1. zinc sulfide (ZnS) (R3m, no. 160): PBEsol a 3.786 Å, c-axis lattice parameter 37.20 Å, density ρ 4.204 g/cm³, mean nearest-neighbour (NN) spacing 2.320 Å, min. NN distance for Zn 2.319 Å; vs expt.: a = 3.82, c = 37.44 Å (12R); ZnS (phase not stated): density 4.08 g/cm³ (CVD)